First-principles data

ordered Sr2Hg0.5Cd0.5Ge (#166) by PET-MAD-S 1.6 (machine-learned potential) -> bulk modulus 34 GPa
AsSbSe2Te (R3m) by optB88-vdW -> mean electron effective mass 0.13 electron masses
ordered Ge0.9Si0.1 (#160), -2.4% biaxial strain in the (0001) plane by PET-OMAD-S (machine-learned potential) -> energy relative to the unstrained cell 12.93 meV/atom, mean in-plane stress, positive in tension -3.913 GPa
ordered Hf0.5Zr0.5MoSi (#26), -1.6% biaxial strain in the (001) plane by MS2 -> density of states within about 0.4 eV of the Fermi level 0.425 states/eV per atom